compound	space group	case	functional	DOS near E<sub>F</sub> (about ±0.4 eV) [states/eV per atom]
rhombohedral In<sub>6</sub>Se<sub>3</sub>S<sub>5</sub>	R3m	N on the S site (N<sub>S</sub>) (site 1 of 3), 1 in 10	HSE06	0.101